Calculated properties

Formula & Space group & Case & Method & Remark & Result \\
\hline
ordered In$_{0.5}$Ga$_{0.5}$Se (110) & P4/mmm, #123 & 5.7 Å thick layer & PBEsol & - & density of states within about 0.2 eV of the Fermi level 0.337 states/eV per atom \\
rock-salt MgS & Fm-3m & (110) surface, 7.3 Å film & PW91 & - & electron affinity 3.41 eV \\
ordered Ga$_{0.5}$Al$_{0.5}$N (11$\bar{2}$0) & P3m1, #156 & 4.8 Å thick layer & LDA & - & electron affinity 4.25 eV \\
beta-MoSi2 & P6222 & (11-20) surface, 8.4 Å film & LDA & doubtful: it includes the strain energy of another functional's geometry & surface energy 2.51 J/m² \\